First-principles data

RPBE gives a Ge-for-Al substitution (Ge_Al) (site 3 of 6) in low-temperature Al11Mn4 (1 in 22) a calculated E_gap (HOMO-LUMO) of 0.109 eV.